Calculations on Cu(hfac)(vtms) adsorbed on Al-terminated θ-CuAl2(001) precovered with 15.9 Al per nm² (1.83 nm² cell, hfac: hexafluoroacetylacetonate, vtms: vinyltrimethylsilane, SiC5H12) with r²SCAN+rVV10//rev-vdW-DF2 (remark: the same calculation in rev-vdW-DF2 missed its lab check on clean surfaces; the surface itself rearranges; a bond is so stretched that an adsorbate may be little more than its pieces; an adsorbed state may be short-lived; it may split as it lands) yield a ΔE_ads (negative for stable adsorption) of -3.13 eV and a weakening of adsorption relative to the clean surface (positive if weaker) of 0.42 eV. Calculations on RuO4 on hydroxylated monoclinic ZrO2(-111) with 4.5 bridging OH per nm² (molecular adsorption, coverage 0.75 nm⁻²) with r²SCAN+rVV10 (remark: not checked against measurements; a bond of the surface opens) yield a binding energy to the surface (negative if bound) of -1.44 eV. With ωB97M-V//r²SCAN+rVV10, we obtain for pyridine adsorbed on amorphous Si3N4 with 4.3 NH2 and 4.3 NH per nm² (molecular adsorption, coverage 0.86 nm⁻²) (remark: not checked against measurements; one small patch, and a learned potential made the glass; the surface is metastable, as it has a lower form) a binding energy to the surface (negative if bound) of -0.75 eV. With ωB97M-V//r²SCAN+rVV10, we obtain for PF3/hydroxylated α-Al2O3(0001), bridging OH density 15.3 nm⁻² (molecular adsorption, coverage 0.73 nm⁻²) (remark: not checked against measurements) a binding energy to the surface (negative if bound) of -0.48 eV. Calculations on MoO2Cl2 adsorbed on a free monolayer of WSe2 (coverage 0.66 per nm², intact) with RPBE-D3//r²SCAN+rVV10 (remark: not checked against measurements) yield a binding energy to the surface (negative if bound) of -0.55 eV. Calculations on NH3 adsorbed on the MeCp-precovered Ir(111) surface (1.2 MeCp/nm²) (A = 1.61 nm²) with rev-vdW-DF2 (remark: this method missed its lab check on clean surfaces) yield a ΔE_ads (negative for stable adsorption) of -1.08 eV. Calculations on Si2Cl6 adsorbed on the amorphous InGaZnO4 surface carrying 6.9 OH per square nanometre (molecular adsorption, coverage 0.86 nm⁻²) with ωB97M-V//r²SCAN+rVV10 (remark: not checked against measurements; one small patch, and a learned potential made the glass; the surface is metastable, as it has a lower form; at best metastable, as a reacted form is lower in r2SCAN+rVV10; a bond of the surface opens) yield a binding energy to the surface (negative if bound) of -1.74 eV. With r²SCAN+rVV10, we obtain for SiH3(NMe2) adsorbed on amorphous SiO2 with 4.1 Si-CH3 per nm² (molecular adsorption, coverage 0.69 nm⁻²) (remark: not checked against measurements; one small patch, and a learned potential made the glass) a binding energy to the surface (negative if bound) of -0.50 eV. Calculations on SiH(NMe2)3 adsorbed on Ge(100)-(2×1), with one H on each dimer atom (molecular adsorption, coverage 0.78 nm⁻²) with ωB97M-V//r²SCAN+rVV10 (remark: not checked against measurements) yield a binding energy to the surface (negative if bound) of -0.76 eV. Calculations on MoCl5 adsorbed on Mo(110) precovered with 10.7 H per nm² (1.12 nm² cell) with RPBE//rev-vdW-DF2 (remark: the same calculation in rev-vdW-DF2 missed its lab check on clean surfaces; the layer rearranges into a higher form than its reference, and a lower one may exist; an adsorbed state may be short-lived; it may split as it lands; a ligand has nearly left the adsorbed molecule) yield a ΔE_ads (negative for stable adsorption) of -2.41 eV and a weakening of adsorption relative to the clean surface (positive if weaker) of 1.67 eV. Calculations on H2O2 on clean InP(110) (molecular adsorption, coverage 0.68 nm⁻²) with RPBE-D3//r²SCAN+rVV10 (remark: the same calculation in r2SCAN+rVV10 missed its lab check; at best metastable, as a reacted form is lower in r2SCAN+rVV10) yield a binding energy to the surface (negative if bound) of -0.73 eV. Calculations on SiH2(NEt2)2 adsorbed on TiN(111), with a full layer of NH in the places of the next N (molecular adsorption, coverage 0.68 nm⁻²) with r²SCAN+rVV10 (remark: not checked against measurements; an idealized termination) yield a binding energy to the surface (negative if bound) of -0.78 eV. With HSE06-D3//r²SCAN+rVV10, we obtain for SF6 adsorbed on the hydroxylated monoclinic HfO2 (-111) surface (2.3 terminal OH/nm² and 2.3 bridging OH/nm²) (molecular adsorption, coverage 0.76 nm⁻²) (remark: not checked against measurements) a binding energy to the surface (negative if bound) of -0.40 eV. Calculations on TiF4 adsorbed on Ru(0001), with a quarter layer of O in hcp hollows (2×2) (coverage 0.99 per nm², intact) with vdW-DF2 (remark: not checked against measurements; a bond of the surface opens) yield a binding energy to the surface (negative if bound) of -0.59 eV. With HSE06-D3//r²SCAN+rVV10, we obtain for HNMe2 adsorbed on diamond(100)-(2×1), with one H on each dimer atom (molecular adsorption, coverage 0.99 nm⁻²) (remark: not checked against measurements) a binding energy to the surface (negative if bound) of -0.29 eV. With r²SCAN+rVV10//rev-vdW-DF2, we obtain for AlH3(N(CH3)3) adsorbed on Al/Sc-terminated Al3Sc(111) precovered with 16.4 Al per nm² (A = 1.16 nm²) (remark: the same calculation in rev-vdW-DF2 missed its lab check on clean surfaces; the surface itself rearranges) a ΔE_ads (negative for stable adsorption) of -1.27 eV.